First-principles data

At the r2SCAN level, a TiSnS4(110) slab (#74) (10.0 Å film) shows an electron affinity of 5.35 eV. According to HSE06, a NiSe(110) slab (#136) (9.1 Å film) has a theoretical band gap of 0.00 eV.